DFT results

Calculations on gaseous Si(CH2Ph)F3⁺ (doublet, cation of: (benzyl)trifluorosilane) with ωB97X-D3(BJ) yield a silicon–carbon distance (centre to ligand) of 1.891 angstrom, a silicon–fluorine distance (centre to ligand) of 1.562 angstrom, a smallest angle between Si–C and Si–F bonds at the same Si atom of 108 degrees, a maximum bond angle θ(C-Si-F) of 109 degrees, a θ_min(F–Si–F) of 110 degrees and a widest F–Si–F angle of 111 degrees.